First-principles data

rutile tin dioxide (P42/mnm, No. 136), substitutional Gd on the Sn site (GdSn) | HSE06 hybrid DFT (remark: a lower state may be missing; not checked against measurements) | PL FWHM (300 K, electron capture, initial charge 0) 0.67 eV
GeSi3 (P-4m2, No. 115), substitutional Ag on the Ge site (AgGe), ordered alloy | DD-RSH-CAM (remark: this method missed its lab check on levels) | full width at half maximum of the emission band at 300 K for hole capture at charge -1 0.20 eV
HZO (P21, No. 4), substitutional Cu on the Hf site (CuHf), ordered alloy | HSE06 hybrid DFT (remark: this method missed its lab check on levels) | full width at half maximum of the emission band at 300 K for hole capture at charge -3 0.77 eV
magnesium oxide, substitutional K on the Mg site (KMg) | DD-RSH-CAM (remark: this method missed its lab check on levels) | PL FWHM (300 K, electron capture, initial charge 0) 0.80 eV
4H-carborundum, manganese replacing carbon, Wyckoff 2a site, 4-fold coordinated by Si, mean neighbour distance 1.89 Å | DD-RSH-CAM (remark: this method missed its lab check on levels) | full width at half maximum of the emission band at 300 K for hole capture at charge +1 0.46 eV
β-gallium oxide (C2/m, No. 12), substitutional Re on the Ga site (ReGa), Wyckoff letter i, multiplicity 4, bonded to 6 O, mean bond length 2.00 Å | DD-RSH-CAM | PL FWHM (300 K, electron capture, initial charge +2) 0.76 eV
YAl3N4 (Cm, No. 8), substitutional Mg on the Y site (MgY), ordered alloy | DD-RSH-CAM (remark: this method missed its lab check on levels) | PL FWHM (300 K, electron capture, initial charge 0) 0.62 eV
aluminum nitride, substitutional Ta on the Al site (TaAl) | HSE06 hybrid DFT | full width at half maximum of the emission band at 300 K for hole capture at charge +1 0.64 eV
t-hafnium oxide, Ni interstitial defect (Ni_{i}) | DD-RSH-CAM (remark: a lower state may be missing; this method missed its lab check on levels) | full width at half maximum of the emission band at 300 K for hole capture at charge +1 0.78 eV
GaAl7N8 (Cm, No. 8), substitutional As on the N site (AsN), ordered alloy structure, 2a position with a local environment of 3 Al and 1 Ga, site–neighbour distances averaging 1.91 Å | HSE06 hybrid DFT | PL FWHM (300 K, electron capture, initial charge +1) 0.53 eV
wurtzite beryllium oxide (P63mc, No. 186), substitutional Hf on the Be site (HfBe) | HSE06 hybrid DFT | full width at half maximum of the emission band at 300 K for hole capture at charge +1 0.82 eV
cubic diamond (carbon), substitutional Ca dopant (CaC) | DD-RSH-CAM | PL FWHM (300 K, electron capture, initial charge 0) 0.42 eV
CuAu-ordered GaAlAs2 (P-4m2), Pt on Ga's site, an ordered alloy | HSE06 hybrid DFT | PL FWHM (300 K, electron capture, initial charge 0) 0.21 eV
zinc-blende AlAs (F-43m), Bi on As's site | DD-RSH-CAM (remark: not converged with the cell's size) | PL FWHM (300 K, electron capture, initial charge +1) 0.27 eV
tetragonal PbTiO3 (P4mm), W on Ti's site | DD-RSH-CAM | full width at half maximum of the emission band at 300 K for hole capture at charge +1 0.71 eV
monoclinic arsenic triselenide, substitutional Sn on the As site (SnAs), Wyckoff position 4e, coordinated by 3 Se at 2.42 Å on average | HSE06 hybrid DFT (remark: a charge may not be stable; not checked against measurements) | PL FWHM (300 K, electron capture, initial charge 0) 0.35 eV
cubic BAs (F-43m), interstitial Mo | DD-RSH-CAM (remark: a lower state may be missing; this method missed its lab check on levels) | PL FWHM (300 K, electron capture, initial charge +1) 0.18 eV
α-alumina (R-3c, No. 167), substitutional Pt on the Al site (PtAl) | HSE06 hybrid DFT | PL FWHM (300 K, electron capture, initial charge +1) 0.90 eV
wurtzite cadmium selenide, substitutional P on the Se site (PSe) | HSE06 hybrid DFT (remark: a lower state may be missing; a charge may not be stable; not checked against measurements) | PL FWHM (300 K, electron capture, initial charge 0) 0.31 eV
tetragonal perovskite barium titanate, substitutional Sb on the Ti site (SbTi) | HSE06 hybrid DFT (remark: the perfect host is probably unstable at 0 K; a charge may not be stable; this method missed its lab check on levels) | full width at half maximum of the emission band at 300 K for hole capture at charge 0 0.67 eV
gallium arsenide, W interstitial defect (W_{i}) | HSE06 hybrid DFT (remark: a lower state may be missing; this method missed its lab check on levels) | PL FWHM (300 K, electron capture, initial charge +2) 0.21 eV
3R-MoS2 (R3m), Ge on S's site, on the 3a site with 3 Mo neighbours at a mean 2.40 Å | DD-RSH-CAM | full width at half maximum of the emission band at 300 K for hole capture at charge -2 0.19 eV
h-BN (P63/mmc), interstitial Ta | HSE06 hybrid DFT (remark: a lower state may be missing; this method missed its lab check on levels) | full width at half maximum of the emission band at 300 K for hole capture at charge 0 0.56 eV
ferroelectric LiNbO3 (R3c), Sn on Li's site | DD-RSH-CAM (remark: a charge may not be stable) | full width at half maximum of the emission band at 300 K for hole capture at charge +2 0.66 eV
rutile germanium dioxide (P42/mnm, No. 136), substitutional Al on the Ge site (AlGe) | DD-RSH-CAM (remark: a lower state may be missing; this method missed its lab check on levels) | PL FWHM (300 K, electron capture, initial charge 0) 0.81 eV
MgAl2O4 spinel (Fd-3m), Be on Al's site | DD-RSH-CAM (remark: a lower state may be missing; this method missed its lab check on levels) | PL FWHM (300 K, electron capture, initial charge 0) 0.85 eV
wurtzite ZnO (P63mc), C on O's site | DD-RSH-CAM | PL FWHM (300 K, electron capture, initial charge +4) 0.66 eV
2H-molybdenum diselenide, substitutional Sn on the Se site (SnSe) | DD-RSH-CAM | PL FWHM (300 K, electron capture, initial charge 0) 0.19 eV
indium gallium zinc oxide (R3m, No. 160), substitutional Ag on the Ga site (AgGa) | DD-RSH-CAM | full width at half maximum of the emission band at 300 K for hole capture at charge -1 0.64 eV
anatase titanium dioxide (I41/amd, No. 141), Cr interstitial defect (Cr_{i}) | DD-RSH-CAM (remark: a lower state may be missing; this method missed its lab check on levels) | PL FWHM (300 K, electron capture, initial charge +4) 0.86 eV
fluorite calcium fluoride, substitutional W on the Ca site (WCa) | HSE06 hybrid DFT | full width at half maximum of the emission band at 300 K for hole capture at charge +1 0.96 eV
zinc-blende GeSi, substitutional Li on the Ge site (LiGe) | HSE06 hybrid DFT (remark: not converged with the cell's size; may be too deep) | full width at half maximum of the emission band at 300 K for hole capture at charge -2 0.19 eV